- orthorhombic Mo₃RuIrPt [Amm2]: r2SCAN meta-GGA cell parameter a 8.947 Å, b 2.760 Å, unit-cell edge length c 14.46 Å, theoretical density 14.45 g/cm3, average distance from each atom to its closest neighbor 2.727 Å, smallest first-neighbour distance of platinum 2.750 Å